{"compound": "Mn2AlO6", "system": "(10-10) film, about 8 Å thick (on the ordered crystal's own axes), with Cr for the outermost Mn", "method": "EV93", "magnetization M [μB per atom]": 0.2}
{"compound": "FeGe2", "system": "(100) film, about 9 Å thick", "method": "r2SCAN", "magnetization M [μB per atom]": 0.6}
{"compound": "hexagonal Mn5Rh(10-10)", "space_group": "P-62m", "system": "3.8 Å film", "method": "PBEsol", "remark": "doubtful: the cells may differ in a second way, such as a distortion that only some of them made, so their differences needn't come from the stated change", "magnetization M [μB per atom]": 2.7}
{"compound": "monoclinic cesium plutonyl chloride (Cs2PuO2Cl4)", "space_group": "C2/m", "system": "(001) facet, 5.9 Å film", "method": "HSE06", "magnetization M [μB per atom]": 0.2}